DFT results

We ran r2SCAN on an O atom (bonded to 3 In; 2.70 Å from the defect) at an O vacancy (charge +2; the missing O was bonded to 3 In; nearest metals In at 2.3 Å, In at 2.4 Å, In at 2.4 Å, In at 3.2 Å and In at 3.5 Å) in non-crystalline In-Zn oxide of metal composition In:Zn = 5:1 (remark: such values missed their lab check; a learned potential made the glass) and found that its ¹⁷O quadrupole coupling C_Q (eQV_zz/h) is -2.84 MHz and its electric field gradient asymmetry parameter is 0.63. We ran r2SCAN on an O atom (bonded to 1 In and 2 Ga; 2.65 Å from the defect) at interstitial H (charge -1; as H on metal; nearest metals Zn at 1.6 Å, Ga at 1.7 Å, Zn at 3.0 Å, Ga at 3.2 Å and In at 3.3 Å) in a-InGaZnO4 model prepared by cooling at 3 K/ps (remark: such values missed their lab check; a learned potential made the glass; usually not the lowest form at this charge) and found that its ¹⁷O quadrupole coupling C_Q (eQV_zz/h) is 4.20 MHz and its electric field gradient asymmetry parameter is 0.66. When an O atom (bonded to 4 In; 3.20 Å from the defect) at interstitial H (charge -1; as a hydroxyl; nearest metals In at 2.6 Å, In at 2.7 Å, In at 2.8 Å, In at 2.8 Å and In at 2.9 Å) in amorphous In2O3 (a-In2O3) is calculated with LAK on r2SCAN geometries (remark: such values missed their lab check; a learned potential made the glass; metals trap two of the electrons, and in HSE06 such forms are almost never as stable as charge +1; includes a lasting rearrangement of the glass), the ¹⁷O quadrupole coupling C_Q (eQV_zz/h) is 0.92 MHz. We ran r2SCAN on an O atom (bonded to 3 Ga; 2.53 Å from the defect) at an O vacancy with one H 2.9 Å away (charge -1; as H on metal; the missing O was bonded to 3 Ga; the metals nearest to the vacant site are Ga at 1.5 Å, Ga at 1.6 Å, Ga at 2.1 Å, Ga at 3.1 Å and Ga at 3.5 Å) in amorphous Ga-Zn oxide (Ga:Zn = 5:1) (remark: such values missed their lab check; a learned potential made the glass; metals trap two of the electrons) and found that its ¹⁷O quadrupole coupling C_Q (eQV_zz/h) is 5.06 MHz and its electric field gradient asymmetry parameter is 0.63. When an O atom (bonded to 3 Ga; 3.68 Å from the defect) at interstitial H (charge +1; as a hydroxyl; nearest metals Zn at 2.4 Å, Ga at 2.6 Å, In at 2.7 Å, Ga at 2.9 Å and Ga at 3.3 Å) in amorphous 1:4:1 indium-gallium-zinc oxide is calculated with LAK on r2SCAN geometries (remark: such values missed their lab check; a learned potential made the glass), the ¹⁷O quadrupole coupling C_Q (eQV_zz/h) is 5.45 MHz. We ran HSE06 on r2SCAN geometries on an O atom (bonded to 3 Ga; 3.91 Å from the defect) at an O vacancy with one H 2.3 Å away (charge -1; as H on metal; the missing O was bonded to 1 In and 3 Ga; the metals nearest to the vacant site are Ga at 1.6 Å, Ga at 1.7 Å, Ga at 2.3 Å, In at 2.7 Å and Ga at 3.3 Å) in non-crystalline In-Ga oxide of metal composition In:Ga = 1:2 (remark: such values missed their lab check; a learned potential made the glass; metals trap two of the electrons, and in HSE06 such forms are almost never as stable as charge +1) and found that its ¹⁷O quadrupole coupling C_Q (eQV_zz/h) is 5.78 MHz. We ran r2SCAN on an O atom (bonded to 3 Ga; 3.46 Å from the defect) at interstitial H (charge +1; as a hydroxyl; nearest metals Ga at 2.4 Å, Ga at 2.5 Å, Ga at 2.6 Å, Ga at 3.0 Å and Ga at 3.4 Å) in non-crystalline In-Ga oxide of metal composition In:Ga = 1:5 (remark: such values missed their lab check; a learned potential made the glass) and found that its ¹⁷O quadrupole coupling C_Q (eQV_zz/h) is 5.66 MHz and its electric field gradient asymmetry parameter is 0.34. We ran LAK on r2SCAN geometries on an O atom (bonded to 4 In; 2.61 Å from the defect) at interstitial H (charge +1; as a hydroxyl; nearest metals In at 2.5 Å, In at 2.6 Å, In at 2.6 Å, In at 2.8 Å and In at 3.1 Å) in amorphous In-Ga-Zn oxide (In:Ga:Zn = 10:1:1) (remark: such values missed their lab check; a learned potential made the glass; includes a lasting rearrangement of the glass) and found that its ¹⁷O quadrupole coupling C_Q (eQV_zz/h) is -3.42 MHz. When an O atom (bonded to 2 In and 2 Zn; 2.89 Å from the defect) at an O vacancy with one H 3.0 Å away (charge -1; as H on metal; the missing O was bonded to 1 In and 2 Zn; the metals nearest to the vacant site are In at 1.5 Å, Zn at 1.7 Å, Zn at 2.6 Å, Ga at 3.1 Å and Zn at 3.1 Å) in amorphous In-Ga-Zn oxide (In:Ga:Zn = 1:1:4) is calculated with HSE06 on r2SCAN geometries (remark: such values missed their lab check; a learned potential made the glass; metals trap two of the electrons, and in HSE06 such forms are almost never as stable as charge +1), the ¹⁷O quadrupole coupling C_Q (eQV_zz/h) is -3.18 MHz. When an O atom (neighbours Ga at 1.91 Å (which has 4 O), Ga at 2.12 Å (4 O), In at 2.15 Å (5 O), In at 2.57 Å (6 O); 2.4 Å from the defect) at an O vacancy (charge 0; the missing O was bonded to 2 In and 2 Ga; nearest metals In at 1.9 Å, Ga at 1.9 Å, Ga at 2.4 Å, In at 2.4 Å and In at 3.6 Å) in amorphous 2:3:1 indium-gallium-zinc oxide is calculated with LAK on r2SCAN geometries (remark: such values missed their lab check; a learned potential made the glass), the ¹⁷O quadrupole coupling C_Q (eQV_zz/h) is 3.41 MHz and the electric field gradient asymmetry parameter is 0.40. When an O atom (bonded to 3 In at 2.12 to 2.15 Å) in non-crystalline In-Ga oxide of metal composition In:Ga = 2:1 (undefected host, quenched structure no. 5) is calculated with r2SCAN (remark: such values missed their lab check; a learned potential made the glass), the ¹⁷O quadrupole coupling C_Q (eQV_zz/h) is 4.75 MHz and the electric field gradient asymmetry parameter is 0.58. When an O atom (bonded to 1 Ga and 2 Zn; 2.73 Å from the defect) at interstitial H (charge -1; as H on metal; nearest metals Zn at 1.6 Å, Zn at 1.7 Å, Zn at 2.5 Å, Zn at 3.0 Å and Ga at 3.0 Å) in amorphous Ga-Zn oxide (Ga:Zn = 1:5) is calculated with r2SCAN (remark: such values missed their lab check; a learned potential made the glass; usually not the lowest form at this charge; includes a lasting rearrangement of the glass), the ¹⁷O quadrupole coupling C_Q (eQV_zz/h) is 4.72 MHz and the electric field gradient asymmetry parameter is 0.21.